DFT results

[r²SCAN] ZrHfO₄ [Pc], tungsten substitutional on hafnium complexed with an oxygen vacancy, polar orthorhombic phase, Hf and Zr in alternate (001) planes, charge +2, on the O site with 2 Hf at 2.13 to 2.25 Å and 2 Zr at 2.13 to 2.26 Å, atom: W with 6 O at 1.85 to 2.19 Å, part of the defect (remark: the ground state's spin is unsure): W Bader charge q (ground state) = 2.33 e